Simulation summary

Task: estimate the PBE result for Ta3AlC2 MAX phase.
Answer: average DOS within approximately ±0.4 eV of the Fermi level 0.204 states/eV per atom

Q: What does PBE+D3 give for CdSnO2 (P4mm) (on the lattice of MgSnO2)?
A: The calculated VBM–CBM gap is 0.49 eV.

Task: estimate the LDA result for a 2D slab of SnO (tin monoxide) (under an in-plane biaxial strain of +1%).
Answer: mean NN distance 2.116 angstrom, out-of-plane distance between the outermost atoms 2.673 angstrom, minimum distance from O to its nearest neighbors 2.116 angstrom and longest center-to-vertex distance in the O coordination polyhedron 2.159 angstrom

Q: What does PBE give for BaCaZr2O6 (#123) (remark: doubtful)?
A: The reciprocal of the direction-averaged inverse hole effective mass is 1.276 mₑ.

Q: What does PET-OMat-S (machine-learned potential) give for Zr2GaSi3 (#12)?
A: The bulk elastic modulus is 114 GPa.

Task: estimate the PBEsol result for CsRbSr2I6 (#123) (at 4 GPa).
Answer: a-axis length 5.969 angstrom, lattice parameter c 11.94 angstrom, theoretical density 4.510 g/cm3, mean NN distance 3.229 angstrom, minimum distance from Cs to its nearest neighbors 4.221 angstrom and longest center-to-vertex distance in the Cs coordination polyhedron 4.253 angstrom

Task: estimate the PBEsol result for Ru2Ni (#129).
Answer: ΔHf 0.12 eV per atom

Q: What does B3LYP give for Na2La2Zr3O10 (#139)?
A: The calculated direct band gap is 5.376 eV.

Experimentally, BaTiO3 (P4mm) has an electron mass of 6.5 m_e.
Task: estimate the PW91 result for cubic barium titanate (#221).
Answer: electron effective mass 0.64 mₑ

Task: estimate the WC result for ordered Sn0.5Ge0.5O2 (#65) (+1% equibiaxial strain in (001)).
Answer: calculated direct band gap 0.823 eV

Task: estimate the SevenNet-l3i5 (machine-learned potential) result for Zn3SeTe2 (#36) (+3% equibiaxial strain in (001)).
Answer: E_strained − E_unstrained 13.86 meV atom⁻¹ and avg. in-plane stress (+ = tension) 2.552 GPa

Q: What does r2SCAN give for WSiGe (#153)?
A: The volume is 14.2 A^3/atom.

Task: estimate the optB88-vdW result for LiAgS2 (#58).
Answer: electron effective mass 0.49 mₑ

Q: What does rSCAN give for BaSnO3 (barium stannate) (#221) (lattice fixed to that of SrSnO3)?
A: The frequency of the lowest Γ-point optical mode (negative values denote imaginary frequencies) is 156.4 1/cm.

Q: What does PET-MAD-S 1.6 (machine-learned potential) give for Na3BiSbCl9 (#156)?
A: The ΔHf is -1.42 eV per atom.

Q: What does LDA give for ordered AlP0.5As0.5 (#156)?
A: The theoretical density is 3.133 g/cm3, the mean NN distance is 2.384 angstrom, the a-axis length is 3.904 angstrom, the lattice parameter c is 19.26 angstrom and the average distance from the Al site to its 4 nearest neighbors is 2.397 angstrom.